## SnF2Br2 (space group Cmmm)
HSE06 results
theoretical band gap: 2.40 eV

## SrCaTi2O6 (space group P4/mmm), keeping the BaCaTi2O6 lattice
LAK results
mean electron effective mass: 0.65 electron masses

## ScGaN2 (space group R-3m)
PBE results
volume: 10.7 Å³ per atom

## NiMoAl10 (space group P312), -1.5% biaxial (0001) strain at constant perpendicular cell length
EAM (force field) results
energy relative to the unstrained cell: 4.660 meV/atom
mean in-plane stress, positive in tension: -3.233 GPa

## AuAg2AsS4 (space group P-42m)
PBEsol results
theoretical band gap: 0.00 eV

## MgCdPb2O4 (space group Pm)
MACE-MPA-0 (machine-learned potential) results
formation energy: -1.52 eV per atom

## Hf2GeSiO8 (space group I-4)
HSE06@PBE results
theoretical smallest direct gap: 6.692 eV

## rhombohedral Cr2S3 (space group R-3)
CHGNet 0.3.0 (machine-learned potential) results
lowest optical phonon at the zone centre (negative if imaginary): 130.0 cm⁻¹